First-principles data

DFT (r2SCAN) predicts that Sn substituting for Ga (site 3 of 3) in Ga3Al5P4As4 (P1) (1 in 6) has a calculated max. energy gap near EF of 1.528 eV and a calculated HOMO-LUMO energy gap ΔEHL of 0.000 eV.
DFT-PBEsol predicts that Cd_Al in Sr3Ga2Al2 (C2/m) (substituted fraction x = 1/8) has a substitution energy of 0.13 eV.
DFT-PBEsol gives V4Ni2Pd (Cmmm) a ΔEf of -0.14 eV/atom.
PBE0 predicts that neutral O_i in BaH2O7Br2 (C2/c) (24 atoms/cell) has a calculated max. energy gap near EF of 6.420 eV and a calculated HOMO-LUMO energy gap ΔEHL of 6.420 eV.
hybrid DFT (HSE06) gives the (10-10) surface of LiOsF6 (R-3) (4.6 Å film) a maximum site-projected spin moment of 1.688 μ_B.
DFT-PBEsol predicts that CaCu2Al (P63/mmc) has a ΔEf of -0.25 eV/atom.
MACE-MPA-0 (machine-learned potential) predicts that Zr3RuZn2 (P-3m1) has a single-crystal elastic constant C44 of 35.66 GPa, a Poisson's ratio (Hill) of 0.356, an isotropic aggregate VP of 4.936 km s⁻¹, a vt (polycrystal) of 2.336 km s⁻¹ and a Debye temperature ΘD from the average sound velocity of 297.6 K.
DFT (r2SCAN) predicts that lithium potassium sulphate (P63) has a cell parameter a of 5.109 Å and a unit-cell parameter c of 8.711 Å. When KLiSO4 (P63) is measured, a = 5.146, c = 8.63 Å.
DFT (r2SCAN) predicts that Zr_Zn (site 3 of 3) in 6H-zinc(II) sulfide (substituted fraction x = 1/18) (remark: doubtful) has a total spin moment ms of the cell of 2.001 μ_B and a maximum site-projected spin moment of 1.138 μ_B.
r²SCAN+rVV10 predicts that Pt_Cu in Co3CuAl4 (P2/m) (substituted fraction x = 1/4) has a mean density of states in a window of roughly ±0.4 eV centred on EF of 0.476 states/eV per atom.
DFT-PBEsol gives a (11-20)-oriented film of PtNiO2 (~7 Å thick, indexed on the ordered crystal's axes) (remark: not the ground state) a mean density of states in a window of roughly ±0.2 eV centred on EF of 0.555 states/eV per atom and a maximum site-projected spin moment of 0.964 μ_B.
PBEsol+DMFT predicts that a (010)-oriented film of MnFe6Al5 (~12 Å thick ({110} of the parent cubic lattice), outermost Al replaced by Sn) has a largest local d moment surviving at long times in the paramagnet of 2.481 μ_B and a maximum instantaneous local moment of a d shell of 2.917 μ_B.
DFT (r2SCAN) gives Sn_Sb (next to 3 Ga and 1 In) in InGa7P6Sb2 (Pm) (substituted fraction x = 1/4) (remark: doubtful) a substitution energy of 0.86 eV.
SG4 predicts that neutral Se_Te (site 2 of 2) in Sn4SeTe3 (Cmmm) (32 atoms/cell) has a calculated HOMO-LUMO energy gap ΔEHL of 0.000 eV.
rSCAN gives LiAgGa2S4 (I-4) a calculated E_gap of 2.45 eV.
HISS+SOC gives the (0 1 0) surface plane of MgSbSe2I (C2/m) (slab thickness = 6.1 Å) a calculated E_gap of 1.27 eV.